DFT results

compound & space group & case & method & mean interatomic distance between indium and its 8 nearest neighbouring atoms [Å] & mean interatomic distance between mercury and its 8 nearest neighbouring atoms [Å] \\
\hline
Mg4Ag6InHg & P2/m & 1 + 1 superlattice & r2SCAN & 2.899 & 2.917 \\